DFT results

r2SCAN run on low-density amorphous structure of InGaZnO4 at 5.24 grams per cubic centimetre, In atom (bonded to 6 O at 2.11 to 2.40 Å), quenched sample no. 1, free of defects (remark: such values missed their lab check, which had only other elements; a learned potential made the glass; the sign means little, as η is near 1) finished: ¹¹⁵In C_Q = -106 MHz, EFG tensor asymmetry = 0.91
r²SCAN with semicore states run on amorphous 10:1:1 indium-gallium-zinc oxide, In atom (bonded to 6 O at 2.12 to 2.40 Å), quenched sample no. 4, free of defects (remark: such values missed their lab check, which had only other elements; a learned potential made the glass) finished: ¹¹⁵In C_Q = -201 MHz
r2SCAN run on amorphous 2:1:1 indium-gallium-zinc oxide, In atom (bonded to 5 O; 3.52 Å from the defect) at an O vacancy holding two H (charge 0; as two H on metals; the missing O was bonded to 4 In; nearest metals In at 1.9 Å, In at 2.4 Å, In at 2.6 Å, In at 3.5 Å and In at 3.6 Å) (remark: such values missed their lab check, which had only other elements; a learned potential made the glass; includes a lasting rearrangement of the glass) finished: ¹¹⁵In C_Q = 184 MHz, EFG tensor asymmetry = 0.52
LAK on r²SCAN geometries run on glassy In2O3, In atom (bonded to 5 O at 2.10 to 2.18 Å), quenched sample no. 3, free of defects (remark: such values missed their lab check, which had only other elements; a learned potential made the glass) finished: ¹¹⁵In C_Q = -126 MHz
LAK on r²SCAN geometries run on amorphous In-Ga oxide (In:Ga = 3:1), In atom (bonded to 6 O; 2.66 Å from the defect) at an O vacancy holding two H (charge +2; as one H on metal and a hydroxyl; the missing O was bonded to 1 In and 2 Ga; nearest metals In at 1.8 Å, Ga at 1.8 Å, Ga at 2.7 Å, Ga at 2.9 Å and Ga at 3.5 Å) (remark: such values missed their lab check, which had only other elements; a learned potential made the glass) finished: ¹¹⁵In C_Q = 137 MHz
r2SCAN run on amorphous In-Zn oxide (In:Zn = 1:1), In atom (bonded to 5 O; 2.86 Å from the defect) at interstitial H (charge +1; as a hydroxyl; nearest metals Zn at 2.4 Å, In at 2.5 Å, Zn at 2.6 Å, In at 2.6 Å and In at 2.7 Å) (remark: such values missed their lab check, which had only other elements; a learned potential made the glass) finished: ¹¹⁵In C_Q = 102 MHz, EFG tensor asymmetry = 0.68
HSE06 on r²SCAN geometries run on amorphous 3:2:1 indium-gallium-zinc oxide, In atom (bonded to 6 O; 3.31 Å from the defect) at interstitial H (charge -1; as a hydroxyl; nearest metals Zn at 2.6 Å, Ga at 2.6 Å, In at 2.8 Å, Ga at 2.9 Å and Zn at 3.3 Å) (remark: such values missed their lab check, which had only other elements; a learned potential made the glass; metals trap two of the electrons, and in HSE06 such forms are almost never as stable as charge +1; includes a lasting rearrangement of the glass) finished: ¹¹⁵In C_Q = -408 MHz
r2SCAN run on amorphous 2:1:2 indium-gallium-zinc oxide, In atom (bonded to 5 O at 2.10 to 2.32 Å), quenched sample no. 1, free of defects (remark: such values missed their lab check, which had only other elements; a learned potential made the glass) finished: ¹¹⁵In C_Q = 193 MHz, EFG tensor asymmetry = 0.63
LAK on r²SCAN geometries run on amorphous 5:1:3 indium-gallium-zinc oxide, In atom (bonded to 5 O; 2.57 Å from the defect) at interstitial H (charge +1; as a hydroxyl; nearest metals Zn at 2.3 Å, In at 2.6 Å, In at 2.7 Å, In at 2.8 Å and In at 2.9 Å) (remark: such values missed their lab check, which had only other elements; a learned potential made the glass) finished: ¹¹⁵In C_Q = -80 MHz
HSE06 on r²SCAN geometries run on amorphous 4:1:1 indium-gallium-zinc oxide, In atom (bonded to 5 O; 3.33 Å from the defect) at interstitial H (charge +1; as a hydroxyl; nearest metals Ga at 2.4 Å, In at 2.7 Å, In at 2.7 Å, Ga at 2.9 Å and Ga at 3.1 Å) (remark: such values missed their lab check, which had only other elements; a learned potential made the glass) finished: ¹¹⁵In C_Q = -169 MHz
HSE06 on r²SCAN geometries run on amorphous 2:3:1 indium-gallium-zinc oxide, In atom (bonded to 6 O; 3.54 Å from the defect) at an O vacancy (charge +2; the missing O was bonded to 1 In and 2 Ga; nearest metals Ga at 2.2 Å, In at 2.3 Å, Ga at 2.4 Å, Ga at 3.4 Å and Zn at 3.5 Å) (remark: such values missed their lab check, which had only other elements; a learned potential made the glass) finished: ¹¹⁵In C_Q = -106 MHz
r2SCAN run on amorphous 3:1:1 indium-gallium-zinc oxide, In atom (bonded to 6 O at 2.09 to 2.50 Å), quenched sample no. 4, free of defects (remark: such values missed their lab check, which had only other elements; a learned potential made the glass; the sign means little, as η is near 1) finished: ¹¹⁵In C_Q = 187 MHz, EFG tensor asymmetry = 0.92
r2SCAN run on amorphous indium gallium oxide with an atomic In:Ga ratio of 1:1, In atom (bonded to 6 O; 2.85 Å from the defect) at interstitial H (charge -1; as a hydroxyl; nearest metals Ga at 2.3 Å, In at 2.5 Å, In at 2.7 Å, In at 2.7 Å and In at 2.9 Å) (remark: such values missed their lab check, which had only other elements; a learned potential made the glass; metals trap two of the electrons, and in HSE06 such forms are almost never as stable as charge +1; the sign means little, as η is near 1) finished: ¹¹⁵In C_Q = -171 MHz, EFG tensor asymmetry = 0.95
LAK on r²SCAN geometries run on amorphous In-Ga-Zn oxide (In:Ga:Zn = 3:1:2), In atom (bonded to 6 O; 3.84 Å from the defect) at an O vacancy holding one H (charge +1; as H on metal; the missing O was bonded to 2 In and 2 Zn; nearest metals Zn at 1.9 Å, In at 2.1 Å, In at 2.9 Å, Zn at 3.1 Å and Ga at 3.1 Å) (remark: such values missed their lab check, which had only other elements; a learned potential made the glass) finished: ¹¹⁵In C_Q = -213 MHz